First-principles data

CaLaCuGa (F-43m), (110) surface, 12.8 Å film; HSE12s; work function Φ: 3.10 eV
RuCu, (11-20) film, about 8 Å thick, with Co for the outermost Ru; BEEF-vdW; work function Φ: 4.62 eV
Ti2Ru(1 0 0) surface (I4/mmm), 7.6 Å slab; r2SCAN+rVV10; work function Φ: 3.70 eV
SnGeTe3, In substituting for Ge in a sheet, 1 in 6; MS1; work function Φ: 4.93 eV
Nb5Cu(1 1 0) surface (P4/mmm), 9.3 Å slab; DFT (LDA); work function Φ: 4.33 eV
CaY4Pt5, film, in (101) orientation,, ~10 Å thick ({510} of the parent cubic lattice); DFT (r2SCAN); work function Φ: 3.66 eV
LiTaCoGa(1 1 0) surface (F-43m), 4.1 Å slab; DFT (r2SCAN); work function Φ: 3.27 eV
L21 ErAu2In(1 1 0) surface, 4.9 Å slab; DFT (r2SCAN) (remark: doubtful: this method may have relaxed the cell to another structure than the given one); work function Φ: 3.80 eV
Mo4BSi(1 0 1) surface (P4/mcc), 3.7 Å slab; DFT (PBEsol); work function Φ: 4.18 eV
Sc3ZnAl3Si2(10-10) surface (P-62m), 17.4 Å slab; hybrid DFT (HSE06); work function Φ: 3.29 eV
ordered Hf0.5Zr0.375Ti0.125(1 1 0) surface (Pmn21), 10.6 Å slab; r2SCAN+SOC; work function Φ: 3.58 eV
Ti5GeSb2(1 0 1) surface (I4/mcm), 6.9 Å slab; DFT (LDA); work function Φ: 3.93 eV
Nb2Mo2CN3 (P2/m), (110) surface, 7.6 Å film; DFT (PBEsol); work function Φ: 3.74 eV
Pt3Au(1 1 0) surface (Pmmm), 9.1 Å slab; DFT (PBEsol); work function Φ: 5.70 eV
SrPtZn(11-20) surface (P-6m2), 6.5 Å slab; optB88-vdW; work function Φ: 3.55 eV
LaCuRhGe2 (I-4m2), (100) surface, 6.3 Å film; DFT (PBEsol); work function Φ: 3.75 eV